1. RuCo2CuAl4 in R-3m, neutral Cu vacancy, 32-atom cell, from the pure elements: HSE06 (remark: doubtful: it includes the strain energy of another functional's geometry) formation enthalpy 0.16 eV
2. rhombohedral BiFeO3: PBEsol calculated maximum gap around the Fermi energy 0.846 eV, calculated E_LUMO − E_HOMO 0.846 eV
3. tetragonal K4InCl5 in I4/m: PET-OMAD-S (machine-learned potential) formation energy per atom -1.74 eV per atom
4. tetragonal Pd5SnTe2 in I4/mmm: rVV10 elastic stiffness coefficient c33 64.97 GPa, elastic stiffness coefficient c44 34.53 GPa, polycrystalline Poisson's ratio ν (Hill average) 0.257
5. InPbClI2, Te substitutional on I in a sheet, 25% Te: PBEsol (remark: doubtful) WF 4.76 eV
6. InAl2NAs2, (11-20) film, about 8 Å thick (on the ordered crystal's own axes), with Sb for the outermost As: LDA ionization energy 5.30 eV
7. orthorhombic LaRu2AlO6 in Pmn21, Y substitutional on La, 1 in 4: N12 electronic DOS in a window of about ±0.4 eV centered on the Fermi energy 0.642 states/eV per atom
8. Ga3As2Sb in R3, neutral Ga vacancy (site 4 of 4), 24-atom cell: PBEsol (remark: doubtful) total spin moment per cell 0.132 μ_B, maximum atom-resolved spin moment 0.013 μ_B
9. rhombohedral Zn8AgSe9 in R3m, far pair: optB88-vdW (remark: doubtful: it includes the strain energy of another functional's geometry) E_int of the pair (< 0 for attraction) -0.108 eV
10. NpOI in P4/nmm, sheet, 2 layers: rVV10+SOC net spin moment 1.24 μ_B/atom
11. Si4Se3S in P1: r2SCAN+rVV10 mean S–neighbor distance (2 nearest neighbors) 2.165 angstrom
12. Ni4Al2Si5Ge in P1: SevenNet-l3i5 (machine-learned potential) formation energy per atom -0.41 eV per atom
13. orthorhombic Al2Se3 (110) in Imm2, 10.9 Å film: r²SCAN ionization energy 6.51 eV
14. tetragonal RbCl2F in P4/mmm: PBEsol V/N 26.5 Å^3/atom
15. rhombohedral Sc4IrPt2Zn in R-3m, neutral Pt-on-Ir antisite, 32-atom cell, from the pure elements: r2SCAN+SOC (remark: doubtful: it includes the strain energy of another functional's geometry) formation enthalpy -0.36 eV
16. RuCo2Ni3Al6 in P2/m, In substituting for Al (site 2 of 3), 16.7% In: PBEsol+DMFT largest long-lived d-shell local moment in the paramagnetic state 0.296 μ_B, largest instantaneous d-shell magnetic moment 1.361 μ_B
17. hexagonal Sr2Zn6Ga3 (10-10) in P-62m, 13.3 Å film: BEEF-vdW electronic DOS in a window of about ±0.2 eV centered on the Fermi energy 0.438 states/eV per atom
18. tetragonal Ni7Ge2Si (100) in I4/mmm, 7.2 Å film: PBEsol surface energy γ 1.64 J/m2
19. triclinic CsLi2YBr6 in P1, Zn substitutional on Li (site 2 of 2), 1 in 6: r2SCAN+D3(BJ) total spin moment per cell 1 μ_B, maximum atom-resolved spin moment 0.393 μ_B
20. tetragonal SrRhAuGa2 in P4/nmm: r²SCAN electronic DOS in a window of about ±0.2 eV centered on the Fermi energy 0.427 states/eV per atom
21. monoclinic ordered In0.4Al0.6P (100) in C2, 4.4 Å film: r²SCAN ionization energy 5.01 eV
22. corundum-type Ga2O3, Si substitutional on Ga, 1 in 16: LDA (remark: doubtful: it includes the strain energy of another functional's geometry) substitutional energy -0.22 eV
23. cubic TiCo2Ga in Fm-3m, Sc substitutional on Ti, 1 in 8: PBEsol substitutional energy 0.33 eV
24. trigonal Nb4Al2CN in P-3m1, Bi substitutional on Nb (next to 3 C), 1 in 16: LDA electronic DOS in a window of about ±0.4 eV centered on the Fermi energy 0.430 states/eV per atom